Computed values

r2SCAN gives LaCu2O4 (I4_1/a) a magnetization M of 0.00 Bohr magnetons per atom.
r2SCAN with HSE06 band edges predicts that a film of VRh3 on InAlAs2(001) (remark: this method failed its lab check) has an n-type SBH of 0.52 eV and a p-type SBH of 0.84 eV.